HfSi<sub>2</sub> (Cmcm), C49 phase (c < a < b setting), uniaxial tension along [010], lateral stresses relaxed by r²SCAN → d(Hf–Si) of the most stretched bond at tensile strain ε = 12.5% 3.191 Å, d(Hf–Si) of the most stretched bond at tensile strain ε = 15% 3.253 Å, d(Hf–Si) of the most stretched bond at tensile strain ε = 17.5% 3.324 Å, d(Hf–Si) of the most stretched bond at tensile strain ε = 20% 3.409 Å, d(Hf–Si) of the most stretched bond at tensile strain ε = 22.5% 3.494 Å, d(Hf–Si) of the most stretched bond at tensile strain ε = 25% 3.575 Å